| Compound | Symmetry | Case | Theory | Remark | Result | experiment |
|---|---|---|---|---|---|---|
| Ba4PSn | P4/mmm, no. 123 | (101) surface, 9.1 Å slab | r2SCAN meta-GGA | - | average DOS within approximately ±0.2 eV of the Fermi level 0.491 states/eV per atom | - |
| Mg2La3In | C2/m | Tl substituting for In, 1 in 4 | SCAN+rVV10 | - | average DOS within approximately ±0.4 eV of the Fermi level 0.920 states/eV per atom | - |
| Pt3Rh | R-3m, no. 166 | (11-20) surface, 4.1 Å slab | r2SCAN+SOC | - | average DOS within approximately ±0.2 eV of the Fermi level 1.816 states/eV per atom | - |
| Co3Cu2 | R-3m, no. 166 | (10-11) surface, 4.3 Å slab | r2SCAN meta-GGA | - | magnetization M 1.13 μB per atom | - |
| NiIn3 | P42/mnm | - | GAM | - | average DOS within approximately ±0.4 eV of the Fermi level 0.447 states/eV per atom | - |
| iron(II,III) oxide | Fd-3m, no. 227 | zirconium-on-iron substitution (4-fold site), dopant: Zr, 16.7% | DFT (PBEsol) | - | average bond length at the dopant site (4 nearest neighbors) 1.978 Å | - |
| Cu5Pt6 | P1, no. 1 | manganese-on-copper substitution (site 4 of 5), on 1 of 15 sublattice sites | MACE-MPA-0 (machine-learned potential) | - | ΔE_sub -0.64 eV | - |
| InNi2Sn2 | - | film, in (100) orientation,, ~9 Å thick ({100} of the parent tetragonal lattice), outermost Sn replaced by Si | HISS+SOC | - | work function Φ 4.76 eV | - |
| C14 Laves phase ScTc2 | P63/mmc | Zr substituting for Sc, 1 in 12 | HSE06 hybrid DFT | - | ΔE_sub -0.37 eV | - |
| La2PdZnO6 | R-3 | neutral La vacancy, 30-atom cell | EV93 | - | net spin magnetic moment per cell 2.987 μ_B; maximum local spin moment 0.536 μ_B | - |
| IrYb | - | film, in (110) orientation,, thickness of about 12 Å, with substitution of the outermost Ir by Ag | r2SCAN meta-GGA | - | work function Φ 3.36 eV | - |
| SrPtAs | P-6m2 | - | r2SCAN+SOC | doubtful: it includes the strain energy of another functional's geometry | E_form -1.14 eV/atom | - |
| BaPdTe | P-6m2 | - | HSE06 hybrid DFT | - | calculated widest DOS gap near the Fermi level E_F 0.604 eV; calculated energy gap between occupied and unoccupied states 0.604 eV | - |
| Pb7S2Se5 | C2/m, no. 12 | neutral lead vacancy (site 1 of 4), 42-atom cell, μ_i = μ_i(pure element) | DFT (PBEsol) | - | E_form 2.14 eV | - |
| Mo5TaV4 | P4/mmm, no. 123 | (101) surface, 9.0 Å slab | r2SCAN meta-GGA | - | avg. NN distance r_NN 2.553 Å; film thickness measured between the outermost atomic centers 8.125 Å; minimum distance between any two atoms 2.433 Å | - |
| Co7Nb2 | C2/m, no. 12 | (001) surface, 11.7 Å slab | HSE03 | doubtful: the cells may be in different spin or electronic states, so their differences needn't come from the stated change | magnetization M 1.20 μB per atom | - |
| As4Ga3Y | Pmm2, no. 25 | - | PET-MAD-S 1.6 (machine-learned potential) | - | cell volume per atom 25.5 Å³/atom | - |
| Au5GeZn4 | P4/mmm, no. 123 | (101) surface, 9.4 Å slab | HSE06 hybrid DFT | - | work function Φ 4.11 eV | - |
| nickel disilicide | Fm-3m, no. 225 | - | DFT-LDA | - | average DOS within approximately ±0.4 eV of the Fermi level 0.292 states/eV per atom | - |
| BGa2MnTiY2 | Cm, no. 8 | - | MACE-MPA-0 (machine-learned potential) | - | E_form -0.38 eV/atom | - |
| AlCr3Hf2 | R-3m, no. 166 | - | r2SCAN meta-GGA | - | lattice constant a 4.922 Å; lattice parameter c 13.00 Å | - |
| tausonite (strontium titanate) | - | rhenium-on-strontium substitution, on 1 of 8 sublattice sites | N12 | doubtful: the cell's symmetry or starting geometry may have kept it from a lower structure | net spin magnetic moment per cell 5 μ_B; maximum local spin moment 3.682 μ_B | - |
| ordered Mg0.25Cd0.75S | P-43m, no. 215 | - | PBEsol0 | - | cell volume per atom 24.0 Å³/atom | - |
| AuPt4 | I4/m, no. 87 | (101) surface, 10.0 Å slab | r2SCAN+SOC | - | work function Φ 5.21 eV | - |
| Ca2PbSrTe4 | P2/m, no. 10 | bismuth-on-tellurium substitution (next to 3 Ca, 1 Pb and 2 Sr), on 1 of 16 sublattice sites | BEEF-vdW | - | calculated widest DOS gap near the Fermi level E_F 1.436 eV; calculated energy gap between occupied and unoccupied states 0.000 eV | - |
| AgGa6Sn | P4/mmm, no. 123 | neutral tin vacancy, cell size N_atoms = 32 | DFT (PBEsol) | - | average DOS within approximately ±0.4 eV of the Fermi level 0.423 states/eV per atom | - |
| C7Hf4Ta3 | C2/m, no. 12 | - | rev-vdW-DF2 | - | average DOS within approximately ±0.4 eV of the Fermi level 0.242 states/eV per atom | - |
| HgS2Sn | P-3m1, no. 164 | (11-20) surface, 10.9 Å slab | DFT (PBEsol) | - | surface energy γ 0.33 J/m^2 | - |
| Ga5InMg6 | C2/m, no. 12 | (010) surface, 6.4 Å slab | HSEsol | doubtful: it includes the strain energy of another functional's geometry | surface energy γ 0.82 J/m^2 | - |
| cesium nickel fluoride | R3m, no. 160 | - | r2SCAN+rVV10 | - | calculated widest DOS gap near the Fermi level E_F 3.213 eV; calculated energy gap between occupied and unoccupied states 3.213 eV | - |
| gallium(II) sulfide | C2/m, no. 12 | two-dimensional structure, 2-layer-thick film | HSE06+D3(BJ) | - | ionization potential (IP) 6.34 eV | GaS (P63/mmc): ionisation energy 6.5 eV |
| FeTa2V | P4/mmm, no. 123 | - | DFT (PBEsol) | - | cell volume per atom 14.5 Å³/atom | - |